V₂LuLaO₆ (P2₁, no. 4) was studied in r2SCAN+U, where its site magnetic moment (max.) equals 1.49 μB, its J_s equals 0.00 T and its energy of the lowest non-ferromagnetic order relative to the ferromagnetic state equals -7 meV per magnetic atom.
Ag₂Zn₂FeP₃O₁₂ (Cc, no. 9) was studied in r2SCAN+U, where its site magnetic moment (max.) equals 3.98 μB, its J_s equals 0.00 T and its energy of the lowest non-ferromagnetic order relative to the ferromagnetic state equals -10 meV per magnetic atom.